When CuTeF6 in No. 225 is calculated with HSE, the computed VBM–CBM gap is 0.00 eV.